{"compound": "interstitial C at the coincidence interface of C54 TiSi2(001) with Ru(0001)", "system": "0.79 nm²/solute atom, surface cells 1:3, twist θ = 29.9°, ε(Ru) = 2% and 1.4%, a < b < c", "method": "r²SCAN", "remark": "not checked against measurements; an idealized interface, with no sites tried inside the Ru", "E_seg,min (bulk interstitial reference in TiSi2, negative = bound) [eV]": -0.72}
{"compound": "interstitial F at the coincidence interface of C54 TiSi2(001) with two sheets of graphene", "system": "one solute atom per 0.59 nm², matched at 1:4 surface cells, rotated by 0.1°, graphene strained by -2.8% and -3.4%, with a the shortest axis and c the longest", "method": "rev-vdW-DF2", "remark": "not checked against measurements; an idealized interface, with no sites tried inside the graphene", "E_seg,min (bulk interstitial reference in TiSi2, negative = bound) [eV]": -3.37}